Calculated properties

Formula, Space group, Case, Method, Remark, Result
a-InGaZnO (In:Ga:Zn = 4:2:3), -, "O atom (bonded to 1 In and 2 Ga; 3.90 Å from the defect) at interstitial H (charge +1; as a hydroxyl; nearest metals In at 2.6 Å, In at 2.6 Å, In at 2.7 Å, Ga at 2.8 Å and In at 3.0 Å)", DFT-r2SCAN, "not checked against measurements; a learned potential made the glass; without the cell's charged background, about 0.2 eV higher per unit of positive charge; with the core hole its sign may differ", initial-state O 1s binding-energy shift (relative to its element's mean in the defect-free film) 0.01 eV; initial-state O 1s binding-energy shift (relative to the same atom without the defect) 0.11 eV
a-InGaZnO (In:Ga:Zn = 3:1:2), -, "Zn atom (bonded to 3 O and 1 H; to 4 O without the defect; 1.67 Å from the defect) at interstitial H (charge -1; as H on metal; nearest metals Zn at 1.6 Å, Zn at 1.7 Å, Ga at 3.1 Å, In at 3.3 Å and In at 3.3 Å)", HSE06 on r2SCAN geometries, such values missed their lab check; a learned potential made the glass; usually not the lowest form at this charge, quadrupole coupling C_Q of ⁶⁷Zn -17.8 MHz
gas-phase dissociative ionization e⁻ + EtOH → CH2CH2OH + H⁺ + 2 e⁻, -, parent molecule: ethanol, ωB97M-V//ωB97X-D3(BJ), -, thermochemical threshold energy at 0 K 17.76 eV
aqueous cleavage of the Ge-S bond of Ge(OH)3-SGeH3 (a cluster model of sulfur-passivated germanium) by OH⁻, -, "3 added explicit waters, c(etchant) = 1 mol/L, along the associative path", LC-ωPBE-D3(BJ)/SMD//B3LYP-D4, this method missed its lab check; the change with temperature is unreliable, "log10 of the Eyring rate per bond in s⁻¹ (80 °C, 1 mol/L of etchant) 5.3"
amorphous HfO2, -, "reaction Hf-O + H2O → Hf-OH + H-O of one molecule with one Hf-O bond, at one 2.21 Å bond picked as typical, with the attacked Hf bonded to 6 O, and the leaving O to 4 Hf at angles of 92°, 97° and 121° to the bond", r2SCAN+rVV10, a learned potential made the glass, "calculated gap of the cell at Γ (before the molecule comes) 4.24 eV; calculated gap of the cell at Γ (with the molecule beside it, before it reacts) 4.24 eV; calculated gap of the cell at Γ (at the transition state) 4.27 eV; calculated gap of the cell at Γ (in the product) 4.30 eV"
V_O in a-In-Ga-Zn-O (In:Ga:Zn = 3:1:1), -, S8 (168-atom structural model), DD-PBE0, a learned potential made the glass; not checked against measurements, long-range migration barrier from the deepest site (charge +2) 1.55 eV
Al3 Ni2, "P-3m1, No. 164", complex of one Ni atom on an Al site and one Al vacancy, DFT-PBEsol, the same calculation in r2SCAN missed its lab check on diffusion in compounds; its lowest form is Ni vacancy plus 2 × Ni on Al's site; a lower path may exist, "migration barrier (in the basal plane) 1.48 eV; activation energy of diffusion, formation plus migration (in the basal plane, stoichiometric crystal at 300 °C) 6.51 eV; migration barrier counted from the lowest metastable state on its path (in the basal plane) 1.01 eV; saddle-point energy relative to the unreconstructed defect (in the basal plane) 1.07 eV; migration barrier (along c) 1.61 eV; activation energy of diffusion, formation plus migration (along c, stoichiometric crystal at 300 °C) 6.63 eV"
amorphous Hf2Si2O5N2, -, "reaction Si-O + H2O → Si-OH + H-O of one molecule with one Si-O bond, at one 1.62 Å bond picked for a low transition state and for a low product, with the attacked Si bonded to 3 O and 1 N, and the leaving O to 2 Si at an angle of 132° to the bond", r2SCAN+rVV10, "a learned potential made the glass; other bonds change too; rough, as the saddle's unstable mode wasn't resolved; includes a lasting rearrangement of the glass", zero-point correction to the transition-state energy (relative to the free gas and the empty glass) 0.07 eV
gaseous YCl3(OMe2), -, name: trichloro(dimethyl ether)yttrium, ωB97X-D3(BJ), -, Hirshfeld charge on the Y atom 0.65 e; Hirshfeld charge on each Cl atom -0.32 e; Hirshfeld charge on the dimethyl ether ligand 0.31 e
ditungsten boride, "I4/mcm, No. 140", -, rev-vdW-DF2, -, "highest phonon frequency, without LO-TO splitting 567 cm-1; zero-point energy 0.049 eV/atom; vibrational entropy at 298 K per mole of formula units 78.0 J/(mol K)"
bare copper (100) facet, -, "etch step SF6(g) → 2 F (each on 2 Cu) + SF4 (on 1 Cu), where the SF4 is held only through its F, with no bond from its S to the surface (SF6 breaking its S-F bond), 1.01 nm² surface cell", RPBE//r2SCAN+rVV10, not checked against measurements, adsorption energy before reaction (negative if bound) 0.18 eV; reaction energy (from the separated reactants to the product) -1.70 eV
atomic hydrogen (one atom) on a pristine freestanding monolayer h-BN nanosheet, -, -, RPBE-D3(0) on r2SCAN+rVV10 geometries, "r2SCAN+rVV10 missed the one such barrier measured; bonds of the sheet break open; the atom probably desorbs more easily than it passes; partly strain, at r2SCAN+rVV10's lattice constant", barrier to pass through the sheet from where it lands 2.82 eV
"one Ir atom on a perfect, vacancy-free 1H-WSe2 ML sheet (freestanding)", -, -, r2SCAN+rVV10, not checked against measurements; a trap on the path costs more to leave, barrier to pass through the sheet from where it lands 1.35 eV
m-phase ZrO2 (P21/c) with a cerium content of 6.25% of all cations, -, "coherent with the (001) plane of the polar phase at -3% biaxial strain, in its own most stable orientation, one SQS supercell (Zr30Ce2O64)", HSE06 on r2SCAN+rVV10 geometries, not checked against measurements; the monoclinic phase is strongly distorted, calculated band gap (counting any defect levels) 4.4 eV
the reaction Ta(CH3CH(CH2)CH3)Cl4* → Ta(CH3C(CH2)CH3)Cl4* + H* on Al-terminated Al3Ta(110), -, -, harmonic transition-state theory on rev-vdW-DF2, "this method missed its lab check on barriers; the barrier may be too low, as DFT didn't follow the whole path", "log10 of the forward rate constant in s⁻¹ (200 °C) 5.9; log10 of the forward rate constant in s⁻¹ (300 °C) 7.1; log10 of the forward rate constant in s⁻¹ (400 °C) 8.0; log10 of the backward rate constant in s⁻¹ (300 °C, per site at unit coverages) 10.5"
*Al(CH3)3Cl → *Al(CH3)3 + *Cl over Rh(211), -, -, r2SCAN+rVV10//rev-vdW-DF2, this method puts whole depositions too far uphill; a pose with a barely broken bond is lower; the slab's lower magnetic state isn't used, reaction energy (each species adsorbed separately) -1.46 eV